Computed values

Task: estimate the GGA-PBE result for HfTaSi8C10 in Cm.
Answer: average of the 4 shortest interatomic distances from the Ta site 2.087 Å